{"compound": "the reaction NiCp(NO)(g) + 2/3 Si3H8(g) → NiSi2(s) + CpH(g) + 13/6 H2(g) + NO(g)", "method": "rev-vdW-DF2", "remark": "this method missed its lab check, putting depositions too far uphill", "ZPE-uncorrected reaction energy (electronic energies only) [eV]": -0.52, "Gibbs free energy change at 200 °C for gaseous reactants and products each at 1 bar [eV]": -1.93, "Gibbs free energy change at 300 °C for gaseous reactants and products each at 1 bar [eV]": -2.21, "Gibbs free energy change at 400 °C for gaseous reactants and products each at 1 bar [eV]": -2.48}
{"compound": "gaseous WFCl", "system": "name: chlorofluorotungsten", "method": "binary-encounter-Bethe (BEB) theory on Hartree-Fock orbitals with an ωB97M-V threshold", "remark": "not checked against measurements; its ionization threshold is unsure; Hartree-Fock's electronic state may differ from DFT's; a ground state's spin is unsure", "electron-impact ionisation rate coefficient for Maxwellian electrons at kT = 2 eV [m³/s]": 3e-16, "electron-impact ionisation rate coefficient for Maxwellian electrons at kT = 3 eV [m³/s]": 2.1e-15, "electron-impact ionisation rate coefficient for Maxwellian electrons at kT = 5 eV [m³/s]": 1.2e-14, "electron-impact ionisation rate coefficient for Maxwellian electrons at kT = 10 eV [m³/s]": 6.1e-14}
{"compound": "intermediate in the aqueous oxidation of the Si-H bond of Si(GeH3)(OH)2-H (a cluster model of SiGe) by H2O2", "system": "3 further explicit waters, etchant at 1 mol/L, multistep oxidation; at this point: adduct", "method": "ωB97M-V/SMD//B3LYP-D4", "Wiberg bond index of the Si–H bond to the leaving group": 0.84, "intrinsic atomic orbital (IAO) charge on the Si center [e]": 1.29, "leaving H atom charge (IAO) [e]": -0.24}
{"compound": "Cl substituting for Al at the metastable form of the coincidence interface of NiAl(110) with N-terminated wurtzite AlN(000-1)", "system": "substituting on the most compressed Al site, one solute atom per 0.93 nm², matched at 8:11 surface cells, rotated by 12.4°, AlN strained by 3.7% and -2.7%", "method": "DFT-r2SCAN", "remark": "not checked against measurements; an idealized interface, with no sites tried inside the AlN; the clean interface may be only metastable; the solute relaxes over 1 Å off that site", "solute binding energy relative to a substitutional site in bulk NiAl, negative if bound [eV]": -1.99}
{"compound": "non-crystalline Al₂O₃ with 7.2 surface OH groups per square nanometer", "system": "reaction [C6H4N3]* + Mo(CO)6 → [C6H4N3]Mo(CO)5* + CO at a full inhibitor layer of benzotriazole (bound by benzotriazole + OH* → C6H4N3* + H2O; 3.6 per nm²), 1.11 nm² supercell", "method": "r2SCAN+rVV10", "remark": "one patch of a glass that a learned potential made; the slab has a lower form", "partial charge of the reacting N atom at the transition state from Bader analysis [e]": -0.66, "partial charge of the reacting Mo atom at the transition state from Bader analysis [e]": 1.46, "partial charge of the reacting C atom at the transition state from Bader analysis [e]": 1.12}
{"compound": "CHCHCHCC* dissociation to CHCHCH* and C2* on the silicon-terminated hexagonal MoSi₂(101̄1) surface", "method": "r2SCAN+rVV10//rev-vdW-DF2", "remark": "not checked against measurements", "ΔE of reaction with adsorbates at infinite separation [eV]": 0.55}
{"compound": "amorphous indium zinc oxide with an atomic In:Zn ratio of 1:5", "system": "Zn atom (bonded to 4 O; 2.40 Å from the defect) at interstitial H (charge -1; as a hydroxyl; nearest metals Zn at 2.4 Å, Zn at 2.4 Å, Zn at 2.6 Å, Zn at 2.8 Å and Zn at 2.9 Å)", "method": "DFT-r2SCAN", "remark": "not checked against measurements; a learned potential made the glass; it may ionize in a larger cell; metals trap two of the electrons, and in HSE06 such forms are almost never as stable as charge +1; includes a lasting rearrangement of the glass; without the cell's charged background, about 0.2 eV higher per unit of positive charge; with the core hole its sign may differ", "initial-state Zn 1s core-level binding energy shift relative to the Zn average in the defect-free film [eV]": 0.00, "initial-state Zn 1s core-level shift (CLS) from the same atom's binding energy in the pristine structure [eV]": 0.13}
{"compound": "amorphous In-Ga oxide (In:Ga = 1:2)", "system": "In atom (bonded to 5 O; to 6 O without the defect; 3.56 Å from the defect) at an O vacancy holding two H (charge 0; as two H on metals; the missing O was bonded to 4 Ga; nearest metals Ga at 1.6 Å, Ga at 2.1 Å, Ga at 2.3 Å, Ga at 2.3 Å and Ga at 3.2 Å)", "method": "DFT-r2SCAN", "remark": "such values missed their lab check, which had only other elements; a learned potential made the glass", "¹¹⁵In NMR quadrupolar coupling parameter C_Q [MHz]": 204, "EFG asymmetry parameter η": 0.87}
{"compound": "non-crystalline In–Ga–Zn oxide with [In]:[Ga]:[Zn] = 1:4:1", "system": "O atom (bonded to 1 In and 2 Ga at 1.83 to 2.14 Å) (the highest in coupling of 3 such), pristine, quenched model 2", "method": "HSE06 on r2SCAN geometries", "remark": "such values missed their lab check; a learned potential made the glass", "¹⁷O quadrupole coupling constant (C_Q) [MHz]": 6.61}
{"compound": "gas-phase reaction TeMe(nPr) → TeMe + nPr", "method": "r2SCAN-D4//PBE0-D3(BJ)", "remark": "spin-orbit coupling is treated only roughly", "bond dissociation enthalpy at 298 K [kJ/mol]": 192.1}
{"compound": "the gas-phase dissociative ionization e⁻ + Si(vinyl)F3 → SiF3⁺ + C2H3 + 2 e⁻", "method": "ωB97M-V//ωB97X-D3(BJ)", "remark": "not checked against measurements", "thermochemical reaction threshold ΔE(0 K) [eV]": 13.70}
{"compound": "zinc blende InP", "system": "Sb substituting for P, charge state q = 0", "method": "HSE06 (partly with r2SCAN force constants) + T-matrix and Boltzmann transport", "remark": "the same calculation in r2SCAN missed its lab check", "critical defect density n_c for a 10% loss of lattice thermal conductivity (LTC) at 300 K [per cm³]": 2.4e+18, "critical defect density n_c for a 50% loss of lattice thermal conductivity (LTC) at 300 K [per cm³]": 6.2e+19}
{"compound": "non-crystalline In–Ga–Zn oxide with [In]:[Ga]:[Zn] = 3:1:1", "system": "O atom (neighbours Zn at 1.95 Å (which has 4 O), Zn at 1.96 Å (4 O), Zn at 2.05 Å (4 O), In at 2.23 Å (6 O); 2.9 Å from the defect) at an O vacancy (charge +2; the missing O was bonded to 2 In and 2 Zn; nearest metals In at 2.0 Å, Zn at 2.3 Å, Zn at 2.3 Å, In at 3.0 Å and Zn at 3.4 Å)", "method": "HSE06 on r2SCAN geometries", "remark": "such values missed their lab check; a learned potential made the glass; includes a lasting rearrangement of the glass", "¹⁷O quadrupole coupling constant (C_Q) [MHz]": -2.91, "EFG asymmetry parameter η": 0.14}
{"compound": "ZrCl₄···SiCl₂ reactant complex on the gas-phase insertion pathway to Zr(SiCl₃)Cl₃", "system": "spin multiplicity 1", "method": "ωB97M-V//ωB97X-D3(BJ)", "remark": "not checked against measurements", "ΔH(298 K) relative to separated reactants [kJ/mol]": -68.4}
{"compound": "unsupported (101) nanosheet comprising 3 cationic layers of orthorhombic Pbcn-HfO₂", "system": "orientation given in the axes of a 4.9 × 5.7 × 5.2 Å cell, both faces clean", "method": "LDA on r2SCAN+rVV10 geometries", "remark": "not checked against measurements; the film left that phase as it relaxed, and what it became depends on the search", "slab energy in excess of the bulk crystal divided by the total area of both surfaces [J/m²]": 1.483, "excess energy over the monoclinic bulk crystal (space group P21/c) [meV per cation]": 1444.0, "magnitude of the vacuum-level offset between the two faces [eV]": 0.04}
{"compound": "gaseous ZnMe2(NCMe)", "system": "name: (acetonitrile)dimethylzinc", "method": "PBE0-D3(BJ)//ωB97X-D3(BJ)", "remark": "not checked against measurements; the ion is at best metastable", "vertical electron detachment energy of the anion [eV]": 1.47}
{"compound": "non-crystalline SiO₂ with 4.1 surface OH groups per square nanometer", "system": "reaction OH* + pyrrole → NC4H4* + H2O, 1.45 nm² supercell, gas pressure 10 Pa", "method": "transition-state theory on HSE06-D3(BJ)//r2SCAN+rVV10", "remark": "r2SCAN+rVV10 missed its lab check on sticking probabilities; an approximate top, which may be no true saddle; one patch of a glass that a learned potential made; the adsorbed and transition states count from slightly different forms of the surface; the slab has a lower form", "Arrhenius activation energy at 250 °C, relative to the adsorbed state [eV]": 1.67, "log10 of the rate constant from the adsorbed state in s⁻¹ at 250 °C": -4.4}
{"compound": "S-covered Ni(111) at a coverage of 6.4 S atoms/nm², starting from the clean surface", "system": "reaction S(g) → S(surface), 0.62 nm² surface cell", "method": "r2SCAN+rVV10", "remark": "this method missed its lab check; its electronic state is in doubt", "ΔE_r averaged over coverage from 0 to this value [eV]": -5.19}
{"compound": "single Na atom on freestanding graphene containing a C monovacancy at 6% biaxial tension", "method": "r2SCAN+rVV10", "remark": "not checked against measurements; the saddle is unconfirmed; assumes that the spin changes freely", "permeation barrier across the sheet, referenced to the landing site [eV]": 3.06}
{"compound": "polar orthorhombic (Pca21) HfO2 with Al on 6.25% of the cation sites and compensating vacancies on 1.56% of the O sites", "system": "clamped to the polar phase's (001) plane at -1% biaxial strain, in its own lowest orientation, one quasi-random Hf30Al2O63 cell", "method": "DFT-r2SCAN", "remark": "not checked against measurements", "energy relative to the polar orthorhombic Pca2_1 film [meV per formula unit]": 0.0}
{"compound": "dipolar dissociation (DD) channel e⁻ + TiHF₃ → F⁻ + [TiHF₂]⁺ + e⁻ (gas phase)", "method": "ωB97M-V//ωB97X-D3(BJ)", "remark": "not checked against measurements", "thermochemical reaction threshold ΔE(0 K) [eV]": 11.53}
{"compound": "wz-GaN:Mg,Si with 8.33% Mg and 8.33% Si as percentages of all cation sites", "system": "fully relaxed, single Ga₄₀Mg₄Si₄N₄₈ SQS, single domain", "method": "DFT (LDA)", "remark": "the same calculation in r2SCAN+rVV10 missed its lab check", "piezoelectric charge coefficient (d33) [pm/V]": 3.1, "piezoelectric charge coefficient (d31) [pm/V]": -1.6, "piezoelectric charge coefficient (d15) [pm/V]": -3.6, "substrate-clamped piezoelectric response d33,f along c [pm/V]": 2.22}
{"compound": "non-crystalline In–Ga–Zn oxide with [In]:[Ga]:[Zn] = 4:1:1", "system": "O atom (bonded to 3 In and 1 Ga at 1.90 to 2.30 Å), pristine, quenched model 4", "method": "LAK on r2SCAN geometries", "remark": "such values missed their lab check; a learned potential made the glass", "¹⁷O quadrupole coupling constant (C_Q) [MHz]": 1.92}
{"compound": "amorphous Si₂N₂O functionalized with NH₂ at 1.7/nm², OH at 3.4/nm² and NH at 3.4/nm²", "system": "reaction NH2* + aniline → NHPh* + NH3, 1.18 nm² supercell, gas pressure 10 Pa", "method": "transition-state theory on ωB97M-V//r2SCAN+rVV10", "remark": "not checked against measurements; its edge-sharing tetrahedra may be unusually reactive; one patch of a glass that a learned potential made; the slab has a lower form", "E_a for desorption of the gaseous product (Arrhenius, 250 °C) [eV]": 0.29, "log10 of the desorption rate constant of the gaseous product in s⁻¹ at 250 °C": 12.1}